Calculated properties

Compound  Symmetry  System  Method  Remark  Result
Ge2GaSbTe5  Cm  -  AM05  doubtful: it includes the strain energy of another functional's geometry  E_form -0.07 eV atom⁻¹
trigonal CrNbCN  P3m1, no. 156  (11-20) plane strained biaxially by +3%, remaining dimensions unchanged  PBEsol  -  D(E) averaged from about 0.2 eV below to about 0.2 eV above EF 0.207 states/eV per atom; strain-induced change in total energy 41.62 meV/atom; mean in-plane stress σ∥ (positive = tensile) 22.17 GPa
TaBiP2O10  Pm  -  r2SCAN  doubtful: it includes the strain energy of another functional's geometry  E_form -1.68 eV atom⁻¹
CuAu-ordered Ga2AsP  -  (001) plane strained biaxially by +3%, remaining dimensions unchanged  PBE  -  mean nearest-neighbor separation 2.470 Å; shortest As nearest-neighbour distance 2.513 Å; d_max from As to its first coordination shell 2.513 Å
CsLiSnN2  P-4m2  +1% biaxial strain in the (001) plane  GW (G0W0 from PBE)  -  computed bandgap energy 1.02 eV
tetragonal VO2  I4/mmm, no. 139  (100) in-plane biaxial strain of -1%  PBEsol  -  net spin moment 0.32 Bohr magnetons per atom
Hf3ZrO8  P-42m  -  r2SCAN  -  average electron effective mass 0.94 m_e
tetragonal V2YRbO6  P4/mmm, no. 123  -  PBE  -  lattice parameter along the a axis 3.878 Å; c 7.605 Å; calculated density 5.404 g cm⁻³; mean nearest-neighbor separation 2.071 Å